Computed values

Q: What does PBEsol give for the band of the O-H stretch of OH bonded to Ga (one mode per cell) at the reacting site before the step O-H* + O-AlMe2* → (O)2AlMe* + CH4 (earlier: AlMe3 monomer binds at O-H and loses Me as CH4) on amorphous InGaZnO4 with 6.9 OH per nm² (1.2 nm² cell) (remark: such values missed their lab check in r2SCAN+rVV10; one small patch, and a learned potential made the glass)?
A: The harmonic frequency is 3701 cm⁻¹.

Q: What does PBEsol give for the band of the Hf-O stretch of O bonded to Hf and Mg (one mode per cell) at the reacting site after the step Mg-O-H* + Hf(NMe2)4 → Mg-O-Hf(NMe2)3* + HNMe2 (earlier: MgCp2 binds at O-H and loses Cp as CpH, then H2O replaces the grafted group's Cp with OH, releasing CpH) on α-cristobalite SiO2(101) with 4.9 single silanols per nm² (1.6 nm² cell) (remark: such values missed their lab check in r2SCAN+rVV10; the product may have lower forms)?
A: The harmonic frequency is 730 cm⁻¹.

Task: estimate the r²SCAN+rVV10 result for the band of the wag of H bonded to Ru and Si (mixed with the symmetric Ru-Si stretch of SiH bonded to three Ru; the lower in wavenumber of 2 such; one mode per cell) at the reacting site before the step Cl* + SiH3* → SiH3Cl (earlier: SiH3Cl dissociates at its bond to Cl) on uncovered (0001) face of ruthenium (1.0 nm² supercell) (remark: such values missed their lab check in r2SCAN+rVV10).
Answer: harmonic frequency 383 cm⁻¹ and harmonic frequency of the deuterated isotopologue (D replacing H) 284 cm⁻¹

Task: estimate the r2SCAN result for a defect pair of an interstitial Fe atom and B at a substitutional site (Fe(i)–B(Si)) in c-elemental silicon (charge +1, Cs but nearly C3v symmetry, local vibrational mode: the highest of 2).
Answer: harmonic vibrational frequency 617 cm⁻¹, vibrational wavenumber in the harmonic approximation using a cell with 64 sites and a single k point 624 cm⁻¹, harmonic vibrational frequency with the defect's ¹¹B replaced by ¹⁰B 643 cm⁻¹ and harmonic vibrational frequency with silicon-30 substituted for silicon-28 at a site 2.10 Å from the defect's boron atom 616 cm⁻¹

Q: What does rev-vdW-DF2 give for the band of the umbrella of CH3 bonded to Si (2 modes per cell) at the reacting site after the step O-H* + O-SiMe2(NMe2)* → (O)2SiMe2* + HNMe2 (earlier: SiMe2(NMe2)2 binds at O-H and loses NMe2 as HNMe2) on hydroxylated α-Al2O3(0001) surface with 15.3 bridging OH groups per nm² (1.4 nm² supercell) (remark: such values missed their lab check in r2SCAN+rVV10; the product may have lower forms)?
A: The intensity-weighted mean harmonic frequency is 1230 cm⁻¹.

Task: estimate the r²SCAN+rVV10 result for the band of the Hf-O stretch of OH bonded to Hf and two La (mixed with the skeletal bend at La bonded to eight O; one mode per cell) at the reacting site after the step O-HfCl3* + H2O → O-HfCl2(OH)* + HCl (earlier: HfCl4 binds at O-H and loses Cl as HCl) on (0001)-oriented hexagonal La2O3 with a hydroxylated surface (OH coverage: 10.0 nm⁻²) (1.2 nm² supercell) (remark: such values missed their lab check in r2SCAN+rVV10; one of several forms of this termination; the product may have lower forms; less sure, as it couples to atoms that were held).
Answer: harmonic frequency 472 cm⁻¹

Q: What does r²SCAN+rVV10 give for the band of the bend of CH bonded to two C and Ir (the 2nd highest in wavenumber of 5 such; one mode per cell) at the reacting site after the step RuCp2 → Ru(C5H5)* + C5H5* on uncovered (111) face of iridium (1.0 nm² supercell) (remark: such values missed their lab check in r2SCAN+rVV10; the product may have lower forms)?
A: The harmonic frequency is 1254 cm⁻¹ and the harmonic frequency of the deuterated isotopologue (D replacing H) is 977 cm⁻¹.

Q: What does PBEsol give for the band of the O-H stretch of OH bonded to Hf (one mode per cell) at the reacting site before the step O-H* + MoOCl4 → O-MoOCl3* + HCl on hydroxylated monoclinic HfO2(-111), with 2.3 terminal OH and 2.3 bridging OH per nm² (1.3 nm² cell) (remark: such values missed their lab check in r2SCAN+rVV10; other bonds also changed, which the equation doesn't show)?
A: The harmonic frequency is 3704 cm⁻¹.

Task: estimate the r²SCAN+rVV10 result for the band of the antisymmetric C-H stretch of CH3 bonded to N (mixed with the symmetric C-H stretch of CH3 bonded to N; the 3rd highest in wavenumber of 3 such; one mode per cell) at the reacting site after the step Hf(NMe2)4 → Hf(NMe2)3* + NMe2* on bare GaN(10-10) (1.0 nm² cell) (remark: the product may have lower forms).
Answer: harmonic frequency 2950 cm⁻¹ and Morse-corrected vibrational frequency 2819 cm⁻¹

Q: What does PBEsol give for the band of the scissor of CH2 bonded to C and three Mo (one mode per cell) at the reacting site after the step Et* → CH2=CH2* + H* (earlier: Et is adsorbed alone) on bare Mo(110) (1.1 nm² cell) (remark: such values missed their lab check in r2SCAN+rVV10; the product may have lower forms)?
A: The harmonic frequency is 1396 cm⁻¹.

Task: estimate the rev-vdW-DF2 result for the band of the antisymmetric deformation of CH3 bonded to N (3 modes per cell) at the reacting site after the step SiMe3(NMe2) → SiMe3* + NMe2* on bare InAs(110) (1.6 nm² cell) (remark: the product may have lower forms).
Answer: intensity-weighted mean harmonic frequency 1438 cm⁻¹

Q: What does r²SCAN+rVV10 give for the band of the antisymmetric Si-N stretch of NH2 bonded to two Si (mixed with the bend of NH bonded to two Si; 2 modes per cell) at the reacting site after the step N-MoF5* + N2H4 → N-MoF4(NHNH2)* + HF (earlier: MoF6 binds at N-H and loses F as HF; one surface proton had also moved) on (0001) surface of β-Si3N4 bearing 6.0 NH2 and 6.0 NH per square nanometer (1.5 nm² supercell) (remark: such values missed their lab check in r2SCAN+rVV10; the product may have lower forms; less sure, as it couples to atoms that were held)?
A: The intensity-weighted mean harmonic frequency is 735 cm⁻¹ and the harmonic frequency of the deuterated isotopologue (D replacing H) is 621 cm⁻¹.